Simulation summary

monoclinic AlGaB2N4 (#6) was studied in SevenNet-0 (machine-learned potential), where its volume equals 8.4 Å³ per atom. Within PBEsol, TaP4 (C2/c) is found to have an elastic Debye temperature of 415.8 K. Within HSE06, orthorhombic TaWTiC3 (#44) is found to have a density of states within about 0.2 eV of the Fermi level of 0.279 states/eV per atom. GaAl3P3Sb (Cm) (at 4 GPa) was studied in HSE06, where its lattice constant a equals 14.58 Å, its lattice constant b equals 3.922 Å, its lattice constant c equals 6.780 Å, its density equals 3.533 g/cm³, its mean distance to the nearest neighbour equals 2.373 Å and its shortest distance from Ga to its first shell of neighbours equals 2.389 Å. Within PBEsol, tetragonal SnAuCu (#139) (+4.5% uniaxial strain along [110]) (remark: doubtful) is found to have an energy relative to the unstrained cell of 7.180 meV/atom. monoclinic Pt3SnS8 (#12) was studied in BEEF-vdW (remark: doubtful: it relaxed to a cell whose proportions differ from the given one's by over 8%), where its volume equals 22.5 Å³ per atom. cubic Li6PO5I (#216) was studied in BLYP, where its mean electronic relative permittivity equals 3.008, its long-wavelength refractive index (mean over directions) equals 1.734 and its birefringence (extraordinary less ordinary index) equals 0.000. Within WC, Ta4Nb3 (I4/mmm) is found to have a computed band gap of 0.00 eV.